DFT results

[r2SCAN+D3(BJ)] Zr2TiSnS8 (P2/m), As substituting for S (site 2 of 4), 1 in 16: theoretical highest occupied to lowest unoccupied eigenvalue gap = 0.000 eV
[HSE06 hybrid DFT] ordered Ba₀.₅Sr₀.₂₅Ca₀.₂₅ (P4mm): density of electronic states g(E) within roughly 0.4 eV on either side of the Fermi level = 1.093 states/eV per atom
[DFT-LDA] SnGe₅ (P1), antimony substituting for tin (Sb_Sn) (site 2 of 2), 1 in 6 (remark: doubtful: it includes the strain energy of another functional's geometry): substitution energy = 0.6 eV
[DFT (PBEsol)] FeCoPt (P-6m2), (11-20) surface, 6.1 Å film: density of electronic states g(E) within roughly 0.2 eV on either side of the Fermi level = 0.838 states/eV per atom, near-EF spin polarization = -60.26 %, maximum local spin moment = 2.889 μ_B
[PET-OMat-S+D3(BJ) (machine-learned potential)] Mg2MnSe3 (Imm2) (remark: not the ground state): G_VRH = 12.89 GPa, Hill Young's modulus EH = 35.68 GPa, Poisson's ratio from the Hill-averaged bulk and shear moduli = 0.384, longitudinal wave speed cL in a polycrystal = 4.283 km s⁻¹, transverse wave speed cT in a polycrystalline solid = 1.861 km s⁻¹, Debye characteristic temperature from elastic data = 213.2 K
[HSE06 hybrid DFT] Ca₂Zn₃InGa₄ (P4̄m2), neutral gallium-on-zinc antisite (Ga_Zn) (8-fold site), 30-atom cell, from the pure elements (remark: doubtful: it includes the strain energy of another functional's geometry): ΔEf = -0.1 eV
[PET-MAD-S 1.6 (machine-learned potential)] Al27Cu2Ni16 (Cm), middle pair: pair binding energy (negative = bound) = 0.036 eV
[OFR2] Zn6Se5Te (P31m), (10-10) surface, 12.1 Å film (remark: doubtful: it includes the strain energy of another functional's geometry): E_surf = 0.4 J/m2
[r2SCAN meta-GGA] In₅NAsPSb₂ (Pm): theoretical electronic band gap = 0.0 eV
[PBEsol+D3(BJ)] SbP (R3m), 2D sheet, 1 layer (remark: doubtful): ionization potential = 5.1 eV
[DFT (PBEsol)] Zn₆S₅Se (P31m), (101̄0) face, 17.2 Å film: theoretical Eg (direct) = 2.242 eV
[vdW-DF-cx] MgCd4Se5 (Cm), (010) surface, 6.4 Å film: EA = 3.9 eV
[PET-OMat-S (machine-learned potential)] HfZr₂Zn₃ (P4/mmm): E_f = -0.3 eV per atom
[HSE06 hybrid DFT] Ta₅VMo₄ (P4/mmm): density of electronic states g(E) within roughly 0.2 eV on either side of the Fermi level = 0.764 states/eV per atom
[HISS] RhPt₂Zn (Cmmm): density of electronic states g(E) within roughly 0.4 eV on either side of the Fermi level = 0.526 states/eV per atom
[DFT (PBEsol)] GdCoPb3 (Fmm2): density of electronic states g(E) within roughly 0.4 eV on either side of the Fermi level = 1.631 states/eV per atom, near-EF spin polarization = -65.10 %, maximum local spin moment = 6.915 μ_B
[DFT (PBEsol)] Mg₃YRhNi₇ (R3m), cobalt substituting for rhodium (Co_Rh), 1 in 4 (remark: doubtful): substitution energy = 0.8 eV
[HSE06 hybrid DFT] ordered YPt₂In₀.₅Al₀.₅ (P3̄m1), (101̄0) face, 3.8 Å film: theoretical electronic band gap = 0.0 eV
[EAM (force field)] CoNi₃Cu₃ (R3m), (112̄0) face, 3.7 Å film: E_surf = 2.0 J/m2
[N12] ordered Sn₀.₂Ge₀.₄Si₀.₄ (C2/m) (remark: doubtful: the gap is so narrow that the bands may be crossed or inverted): theoretical electronic band gap = 0.1 eV
[r2SCAN meta-GGA] CaPb₂Te₃, film, in (010) orientation,, about 10 Å thick, with Zn for the outermost Ca: ionization potential = 4.7 eV
[r2SCAN meta-GGA] SrSnGeO₅ (C2/c), silicon substituting for tin (Si_Sn), 1 in 4: unit-cell parameter a = 6.843 Å, b-axis lattice constant = 9.183 Å, unit-cell parameter c = 7.172 Å, ⟨d⟩ from the doped site to its 6 NNs = 1.831 Å, relative change in volume per atom = -4.571 %
[BEEF-vdW] UPt (Cmcm), (001) face, 6.0 Å film: magnetic moment per atom = 1.0 μB per atom
[mTASK] Ba₂PdPH (P2₁/m): harmonic mean of the directional hole effective masses = 0.435 m0
[r2SCAN meta-GGA] ordered LaP₀.₇₅Sb₀.₂₅ (Pmmm): unit-cell parameter a = 4.358 Å, b-axis lattice constant = 6.217 Å, unit-cell parameter c = 8.779 Å
[HSE06 hybrid DFT] K₂RbTlCd₂Si₂S₈ (P222): harmonic mean of the directional hole effective masses = 1.725 m0
[r2SCAN+rVV10] Co3Ni (R-3m), (11-20) surface, 4.9 Å film (remark: doubtful: it includes the strain energy of another functional's geometry): E_surf = 2.9 J/m2
[DFT-LDA] 2H-NbSe₂ (P6₃/mmc), sulfur substituting for selenium (S_Se), 1 in 16 (remark: doubtful: it includes the strain energy of another functional's geometry): substitution energy = -0.5 eV
[HSE06 hybrid DFT] CsAuTeSe₂ (C2/c), (001) face, 3.6 Å film: mean NN distance = 2.703 Å, geometric slab thickness excluding atomic radii = 2.795 Å, separation of the closest pair of atoms = 2.411 Å
[DFT (PBEsol)] Ca2AgCu4As3 (C222), Si substituting for As (4-fold site), 1 in 9: substitution energy = 0.3 eV
[r2SCAN meta-GGA] MgLaNO (Pca2₁): mean atomic volume = 16 Å3/atom
[HSE06 hybrid DFT] Cu2Al, (001) film, about 11 Å thick, with Ag for the outermost Al: vacuum work function = 4.1 eV